Calculations on tetragonal ordered Lu2Sn0.5Ge0.5Te (I-4) with HSE06 hybrid DFT (remark: doubtful: the cell and its end members may not have kept one structure) yield an E_mix (ref. Lu2GeTe and Lu2SnTe, both I-42d) of 0.418 meV/atom.